{"compound": "(111)-oriented silicon in which every top surface atom carries one H atom", "system": "etch step (*Si)SiHCl2 + HF(g) + H2O(g) → *SiH + H2O(g) + SiHCl2F(g) (HF breaking the last Si-Si back bond, with H2O as the proton's relay), 1.15 nm² surface cell", "method": "HSE06-D3(BJ)//r2SCAN+rVV10", "remark": "its k-points omit Γ, so the gap may be too wide", "lowest unoccupied level of the slab (after the step, with any gaseous product gone, relative to vacuum) [eV]": -3.43}
{"compound": "(101)-oriented alpha-cristobalite SiO2 with a silanol number of 4.9 OH/nm2 (all single silanols)", "system": "reaction O-AlCl2* + OH → O-AlCl(OH)* + Cl (ligand's substitution by a radical; following O-H* + AlCl3 → O-AlCl2* + HCl; the grafted Al is bonded to one O and one OH of the surface), 1.63 nm² supercell", "method": "HSE06-D3(BJ)//r2SCAN+rVV10", "lowest unoccupied level of the slab (after the step, with any gaseous product gone, relative to vacuum) [eV]": -1.49}